DFT results

3C-SiC in F-43m, Sc on Si's site, 3C polytype, charge 0, spin 1/2, about C3v symmetry, nucleus: Si with 4 C at 1.87 to 1.88 Å, 1.87 Å from the atom with the most spin, mean of 3 alike | PBEsol on HSE06 geometries | Voronoi atomic spin population ρ: 0.007 electrons
monoclinic HfO2, lanthanum–aluminum complex (La(Hf)–Al(Hf)), charge -1, spin 1/2, about C1 symmetry, nucleus: Hf with 7 O at 2.06 to 2.21 Å, 3.06 Å from the atom with the most spin | DFT-HSE06 (remark: this charge is never the stable one) | Voronoi atomic spin population ρ: -0.006 electrons | d contribution to the site's PAW-sphere spin magnetisation: -0.005 electrons